Computed values

According to HSE06, C on O's site next to Ti on Ga's site in β-Ga2O3 [C2/m] (charge 0, spin 1/2, on the Ga site with 6 O at a mean 2.00 Å and the O site with 3 Ga at a mean 1.87 Å, about Cs symmetry, nucleus: Ga with 3 O at 1.86 to 1.89 Å and 1 C at 1.89 Å, 1.89 Å from the atom with the most spin, mean of 2 alike) (remark: this charge is never the stable one) has a ⁶⁹Ga quadrupole coupling constant of -31.9 MHz, a η of 0.51, an integrated spin magnetization in the atom's Voronoi volume of 0.008 electrons, an atomic s spin population ρ$_s$ (PAW sphere) of -0.006 electrons, a local p-channel spin population (PAW-sphere projection) of -0.003 electrons and a d contribution to the site's PAW-sphere spin magnetisation of 0.010 electrons. According to HSE06, the As$_\text{N}$-P$_\text{N}$ complex in GaN (charge +1, spin 1/2, about C1 symmetry, nucleus: Ga with 3 N at 1.92 Å and 1 As at 2.35 Å, 2.35 Å from the atom with the most spin) has a ⁶⁹Ga quadrupole coupling constant of 31.1 MHz, a η of 0.10, an integrated spin magnetization in the atom's Voronoi volume of 0.070 electrons, an atomic s spin population ρ$_s$ (PAW sphere) of 0.005 electrons, a local p-channel spin population (PAW-sphere projection) of 0.037 electrons and a d contribution to the site's PAW-sphere spin magnetisation of 0.011 electrons.